Computed values

## rhombohedral Mg$_{3}$Hf$_{2}$ [#166], neutral Hf-site vacancy (V$_\text{Hf}$), 35-atom cell, Mg-rich
r2SCAN meta-GGA results
formation energy: 2.67 eV

## Sr3Au2Rh2Ge4 [C2/m], Ir substituting for Rh, 1 in 6
r2SCAN meta-GGA results
substitution energy: 0.25 eV

## TaTi3P4 [C2]
SOGGA results
remark: doubtful: it includes the strain energy of another functional's geometry
energy of mixing from TiP and TaP in the I41md structure: 4.688 meV/atom

## tetragonal K$_{2}$NaTiOF$_{5}$ [#107], neutral K-site vacancy (V$_\text{K}$), 30-atom cell
r2SCAN meta-GGA results
net spin moment of the cell: 1 μB
largest spin moment on one atom: 0.831 μB

## monoclinic KGaSe$_{2}$ [#15]
PET-OMat-S (machine-learned potential) results
shear modulus (Hill average): 7.23 GPa
Young's modulus (Hill average): 18.39 GPa
Poisson's ratio (Hill average): 0.272
longitudinal speed of sound in a polycrystal: 2.571 km/s
transverse speed of sound in a polycrystal: 1.439 km/s
elastic Debye temperature: 150.6 K

## monoclinic Hf$_{2}$ZrTiSe$_{8}$ [#12]
r2SCAN+D3(BJ) results
formation energy: -1.48 eV per atom

## tetragonal Cd$_{3}$Zn$_{2}$SeTe$_{4}$ [#119]
HSE06 hybrid DFT results
computed smallest direct gap: 1.576 eV

## MoRu3Ge4 [R3]
MACE-MPA-0 (machine-learned potential) results
volume: 14.8 Å³ per atom

## tetragonal RbSrSb(100) surface [#129], 11.2 Å film
HSEsol results
computed band gap: 1.32 eV

## Ca6Pt5Au [Immm], (001) surface, 7.3 Å film
DFT (PBEsol) results
work function: 3.21 eV

## AlHfNbO6 [P42nm], (100) surface, 9.3 Å film
r2SCAN+rVV10 results
ionization energy: 7.98 eV

## monoclinic InAl$_{2}$B$_{2}$As$_{5}$(010) surface [#8], 3.8 Å film
BEEF-vdW results
ionization energy: 5.58 eV